mercurous azide [P2<sub>1</sub>/c]; r²SCAN+rVV10; D<sub>calc</sub> 6.39 g/cc; signed distance to the hull of all other phases (positive above) 567 meV per atom; crystal binding energy relative to isolated atoms 3.25 eV per atom
Mg4Sb2O9 [P-1]; r²SCAN; mean atomic volume 10.8 Å^3/atom
MgMo<sub>3</sub>S<sub>4</sub> [P-1]; r²SCAN+rVV10; formation energy per atom -0.99 eV per atom
VS2Cl2 [P-1], (201) surface; r²SCAN+D4; surface energy 0.20 J m-2
Gd<sub>3</sub>AlC [Pm-3m]; r²SCAN; D<sub>calc</sub> 7.02 g/cc; signed distance to the hull of all other phases (positive above) -4 meV per atom; crystal binding energy relative to isolated atoms 5.05 eV per atom; N(E<sub>F</sub>) 0.08 per eV per atom
LiHoW<sub>2</sub>O<sub>8</sub> [P2/c], V<sub>W</sub><sup>0</sup>, tungsten-rich environment; r²SCAN; defect formation enthalpy ΔH<sub>f</sub> 13.17 eV
Bi<sub>15</sub>Sc<sub>16</sub>RuO<sub>48</sub> [R3]; r²SCAN; D<sub>calc</sub> 7.21 g/cc; signed distance to the hull of all other phases (positive above) 63 meV per atom; crystal binding energy relative to isolated atoms 5.52 eV per atom
HfSn<sub>2</sub>O<sub>6</sub> [Pnnm]; r²SCAN; shear modulus 102 GPa; E 263 GPa
Gd2O3 [Ia-3]; r²SCAN; theoretical band-gap energy 3.91 eV; vs measured: band gap = 5.4 eV (cubic)
Li<sub>2</sub>Ag<sub>4</sub>In<sub>3</sub>(310) surface [C2/m]; r²SCAN; surface energy 0.63 J m-2
S12A7 [I-4]; HSE06; theoretical E<sub>g</sub> (direct) 2.84 eV
La<sub>3</sub>Ir<sub>3</sub>O<sub>11</sub> [Pn-3]; r²SCAN (remark: the magnetic order is undecided); largest local moment 0.44 μ_B; saturation magnetization 0.03 T; absolute value of the spin polarization at E<sub>F</sub> 41 %; energy of the lowest non-ferromagnetic order relative to the ferromagnetic state -12 meV per magnetic atom
L12 MnZn<sub>3</sub>(111) surface [Pm-3m]; r²SCAN (remark: on (111), O next to Mn, H to Mn and Zn); H<sub>2</sub>O dissociation barrier relative to the adsorbed molecule at the r2SCAN level 1.10 eV; energy barrier for dissociating gaseous H<sub>2</sub>O on the surface (r²SCAN) 0.74 eV; H<sub>2</sub>O dissociation TS energy (r2SCAN) 0.738 eV
Bi<sub>2</sub>Zr<sub>4</sub>O<sub>11</sub> [C2/c], face: (0 0 1); a search for surface states (r²SCAN); theoretical total extent of surface states into the band gap 0.04 eV; theoretical band gap narrowing due to occupied surface states 0.00 eV; theoretical intrusion of empty surface bands into the bulk gap 0.04 eV
MgZnSn2As4 [I-4], interstitial Be; the study of a defect (r²SCAN+rVV10, against HSE06's band edges); defect formation energy for a midgap Fermi level, minimized over the allowed atomic chemical potentials 1.99 eV; ΔE<sub>f</sub> of the interstitial (E<sub>F</sub> at mid-gap, μ of the pure element) 1.43 eV
M-fergusonite lutetium niobate, Mo<sub>Nb</sub>; the study of a defect (r²SCAN, along one configuration coordinate); FWHM of the defect emission band at room temperature 0.66 eV; defect Huang-Rhys factor S 11.4
ZrMoN [P4/nmm]; RPA on RPBE's orbitals, for r²SCAN+rVV10's lowest face; RPA surface energy 1.77 J m-2
Ba<sub>3</sub>Bi<sub>5</sub> [Fdd2]; r²SCAN; net magnetic moment μ 0.00 μB per atom
Y<sub>2</sub>MgS<sub>4</sub> [Pnma]; r²SCAN; D<sub>calc</sub> 3.17 g/cc; signed distance to the hull of all other phases (positive above) 23 meV per atom; crystal binding energy relative to isolated atoms 5.29 eV per atom; vs measured: density = 3.62 g/cm³ (α, Yb3S4 type, low-temperature modification, direct density measurement)
SrAl<sub>2</sub>Te<sub>2</sub>Se<sub>2</sub> [Cccm]; r²SCAN+rVV10; net magnetic moment μ 0.00 μB per atom
Ag<sub>8</sub>Al<sub>8</sub>OS<sub>15</sub> [C2]; r²SCAN; mean atomic volume 20.7 Å^3/atom
Pb<sub>4</sub>SnTeS<sub>4</sub>(0001) surface [R3m]; band alignment (HSE06, as a correction to r²SCAN+rVV10) (remark: about 0.3 eV more on a face of like energy); HSE06 electron injection barrier from rutile TiO<sub>2</sub> at the most stable facet 1.07 eV
Zn26SnS27 [F-43m]; r²SCANh; D<sub>calc</sub> 4.12 g/cc; signed distance to the hull of all other phases (positive above) 36 meV per atom
strontium monofluorophosphate [P2<sub>1</sub>/c]; HSE06; optical permittivity ε<sub>opt</sub> 2.41; lowest zone-centre optical mode frequency 76 1/cm; top of the phonon spectrum at Γ with the LO–TO correction applied 1272 1/cm
SrErAuSe3 [Cmcm], interstitial H; r²SCAN+rVV10, against HSE06's band edges (remark: 4f levels left out); depth of the deepest CTL from the closest band edge 0.98 eV; donor depth below E<sub>c</sub> 0.98 eV; acceptor ionization energy 1.03 eV
Hf<sub>2</sub>Zr<sub>3</sub>N<sub>4</sub> [C2/m]; r²SCAN; net magnetic moment μ 0.00 μB per atom
Mg<sub>2</sub>Ge<sub>2</sub>AsP<sub>3</sub> [C2]; HSE06; mean atomic volume 22.6 Å^3/atom
skutterudite CoAs3 [Im-3], interstitial N; the study of a defect (r²SCAN, against HSE06's band edges); defect formation energy for a midgap Fermi level, minimized over the allowed atomic chemical potentials 3.16 eV; ΔE<sub>f</sub> of the interstitial (E<sub>F</sub> at mid-gap, μ of the pure element) 2.13 eV
Sr2DyTaO6 [P21/c]; r²SCAN; mean atomic volume 14.1 Å^3/atom
Sc<sub>5</sub>BSe<sub>4</sub> [C2/m]; r²SCAN; formation energy per atom -1.64 eV per atom
double perovskite La<sub>2</sub>MgSnO<sub>6</sub>(10-1) surface; r²SCAN; surface energy 1.38 J m-2
SrCa2BN3 [P4/mmm]; HSE06; theoretical E<sub>g</sub> (direct) 0.92 eV